Computed values

lanthanum scandium selenide La<sub>3</sub>ScSe<sub>6</sub> in #148, temperature: 300, mass of: Se, mass: 32.1 | Boltzmann equation in r2SCAN+rVV10, with Se's mass set to 32.1 | κ<sub>l</sub>,avg (300 K, BTE, r2SCAN, mass of one element modified) 2.23 W/mK | maximum directional κ<sub>L</sub> at 300 K from the r2SCAN phonon Boltzmann transport equation with one element's mass modified 2.49 W/mK | lowest directional κ<sub>L</sub> at 300 K (r2SCAN, phonon BTE, mass of one element altered) 1.70 W/mK | lattice thermal conductivity anisotropy κ<sub>max</sub>/κ<sub>min</sub> at 300 K with one element's mass changed (BTE, r2SCAN) 1.47 | isotopically pure average lattice thermal conductivity at 300 K (r2SCAN, BTE, one element's mass changed) 2.24 W/mK | mean relative phonon linewidth at 300 K (BTE, r2SCAN, one element's mass changed) 1.85 %
Bi2Al4O9 in Pbam, temperature: 300, mass of: Bi, mass: 40.0 | Boltzmann equation in r2SCAN, with Bi's mass set to 40 | κ<sub>l</sub>,avg (300 K, BTE, r2SCAN, mass of one element modified) 10.49 W/mK | maximum directional κ<sub>L</sub> at 300 K from the r2SCAN phonon Boltzmann transport equation with one element's mass modified 12.21 W/mK | lowest directional κ<sub>L</sub> at 300 K (r2SCAN, phonon BTE, mass of one element altered) 8.45 W/mK | lattice thermal conductivity anisotropy κ<sub>max</sub>/κ<sub>min</sub> at 300 K with one element's mass changed (BTE, r2SCAN) 1.44 | isotopically pure average lattice thermal conductivity at 300 K (r2SCAN, BTE, one element's mass changed) 10.54 W/mK | mean relative phonon linewidth at 300 K (BTE, r2SCAN, one element's mass changed) 1.14 %